At the RPBE on r2SCAN+rVV10 geometries level, a shorted capacitor of tetragonal (P4mm) PbZr0.5Ti0.5O3 (001) between Ir(001) electrodes (17 cation planes thick, ending in (Zr,Ti)O2, ordered alloy, fcc Ir strained to fit the film, abrupt single-domain model) (remark: the same calculation in r2SCAN+rVV10 missed its lab check; carriers spilled into the film in r2SCAN+rVV10, so barriers and fields reflect a pinned band edge, not the interface; includes any change in the interface's bonding) shows a switching-induced shift of the electron injection barrier (P away from minus toward the electrode) of 1.13 eV. At the r2SCAN-D4//ωB97X-D3(BJ) level, an intermediate of the gas-phase protolysis Pt(CH3)2CpI + HI → Pt(CH3)CpI2 + CH4 (S = 0, reacting bonds present: only the original Pt-C and the newly formed H-C) (remark: not checked against measurements) shows a H(298 K) − ΣH(free reactants, 298 K) of 94.0 kJ mol⁻¹. According to r2SCAN+rVV10 on r2SCAN geometries, an added Rh atom in a-La2Si2O7 (averaged over cells with only the lowest-energy site of each counted) (remark: not checked against measurements; a learned potential made the glass) has a (2+/3+) defect level above the top of the valence band of 1.29 eV, a (1+/2+) defect level above the top of the valence band of 1.74 eV, a (0/1+) defect level above the top of the valence band of 2.83 eV and an acceptor ionization energy (1−/0) of 3.13 eV. According to rev-vdW-DF2//r2SCAN+rVV10, the reaction Ag(hfac)* → Ag vacancy + Ag(hfac)(g) at a top Ag atom (originally bonded to 4 Cl) on AgCl(100) surface (1.81 nm² surface cell) (remark: not checked against measurements; includes a rearrangement of the surface; the whole slab distorted, so it may not be the real surface) has an energy required for desorption of the etch product of 1.95 eV. At the DFT-HSE06 level, a Li interstitial defect adjacent to Si incorporated on the Hf sublattice in baddeleyite-type hafnium dioxide (charge 0, spin 1/2, about C1 symmetry, nucleus: O with 1 Si at 1.64 Å and 2 Hf at 2.10 to 2.19 Å, 1.64 Å from the atom with the most spin) (remark: this charge is never the stable one) shows a l = 1 component of the spin population in the atom's PAW sphere of 0.038 electrons. According to DFT-r2SCAN, As-doped diamond (Fd-3m) with [As] = 5.5×10²¹ cm⁻³ (3.12 at.% on C sites) (neutral dopants in a periodic supercell, undoped r2SCAN lattice parameters, without SOC) (remark: not checked against measurements) has a Fermi level position above the CBM (pristine host, same electron density, compensating jellium) of 0.643 eV. At the DFT-PBEsol level, the band of the Hf-O stretch of OH bonded to Hf (mixed with the bend of OH bonded to Hf; the 3rd highest in wavenumber of 3 such; 2 modes per cell) at the reacting site before the step Hf-O-H* + InMe3 → Hf-O-InMe2* + CH4 (earlier: HfCl4 binds at O-H and loses Cl as HCl, then H2O replaces the grafted group's Cl with OH, releasing HCl (three times)) on hydroxylated α-cristobalite SiO2(101) (single silanols, 4.9 OH/nm²) (cell area 1.6 nm²) (remark: such values missed their lab check in r2SCAN+rVV10) shows an intensity-weighted ⟨ν̃_harm⟩ of 532 cm⁻¹. At the r2SCAN+rVV10 level, the etch step Br2(g) → Br (held as an anion, near the surface but with no covalent bond to it) + Br (on the site's own Ge and its neighbour Ge), with the surface's Ge-Ge (the named bond) parted (the first reaction of Br2 near the Ge-Ge chain bond of (*Ge)(*GeH)2GeBr) on Ge(110) covered by 1 ML H (one per top Ge atom) (1.36 nm² surface cell) shows a ΔZPE of activation from the adsorbed state of 0.00 eV, a ZPE(TS) − ZPE(separated reactants) of 0.02 eV, a ΔZPE_ads (before reaction) of 0.01 eV and a difference in zero-point vibrational energy between the product and the separated reactants of 0.02 eV. At the PBE0-D3(BJ)/SMD//B3LYP-D4 level, H3O⁺-mediated hydrolytic cleavage of the Si–Si bond in the silicon model cluster SiH2F-SiH3 in aqueous acid (3 additional explicit H₂O, etchant at 1 mol L⁻¹, associative reaction path) (remark: this method missed its lab check; the change with temperature is unreliable; probably too high, as the hydronium must stay beside the bond) shows a log10 of the per-bond transition state theory rate in s⁻¹ at 80 °C in 1 M etchant of -10.9 and a log10 of the per-bond transition state theory rate in s⁻¹ at 160 °C in 1 M etchant of -8.3. According to PBEsol on rescaled r2SCAN geometries, the Cu-Cu pair (Cu on Mo's site) in molybdenum (Mo) (#229) (supercell, N_sites = 108) (remark: not checked against measurements; only an order of magnitude, with no vibrational entropy) has a log10 of the equilibrium association constant K = [XY]/([X][Y]) in dilute solution at 100 °C (pair and free-solute concentrations per host atom) of 3.5 and a log10 of the equilibrium association constant K = [XY]/([X][Y]) in dilute solution at 400 °C (pair and free-solute concentrations per host atom) of 2.2. At the PBEsol on rescaled r2SCAN geometries level, an excess boron atom in a-Ti37Al27C36 (in one cell, at the highest saddle of the easiest endless path, with nearby atoms Al 2.15, Ti 2.21, Al 2.28, Ti 2.29 Å away, without zero-point energy) (remark: not checked against measurements; for H in metallic glasses such barriers are mostly above the measured ones; a learned potential made the glass) shows an activation energy of permeation per atom, relative to α-rhombohedral B of 1.28 eV and an energy barrier to diffusion E_diff of 2.29 eV. At the r2SCAN with half a core hole level, an O atom (of a hydroxyl; neighbours Zn at 1.96 Å (which has 4 O), In at 2.18 Å (6 O); H at 0.979 Å; 0.98 Å from the defect) at interstitial H (charge +1; as a hydroxyl; nearest metals Zn at 2.4 Å, Zn at 2.5 Å, In at 2.6 Å, Zn at 2.6 Å and Zn at 3.0 Å) in amorphous In-Zn oxide (In:Zn = 2:1) (1 eV broadening, energy scale calibrated to ZnO's measured peak) (remark: not checked against measurements; a learned potential made the glass) shows a X-ray absorption cross-section σ at O K-edge peak 1 of 3 of 1.01 Mb, an O K-edge absorption cross section at the 2nd of 3 peaks of 1.09 Mb and an O K-edge XAS peak height (absolute cross section, 3rd of 3 peaks) of 1.13 Mb.